crystal, symmetry, system, theory, density of electronic states g(E) within roughly 0.4 eV on either side of the Fermi level [states/eV per atom]
Mg2Cu, Fddd, "ε_[010] = -2%, uniaxial", LDA, 0.295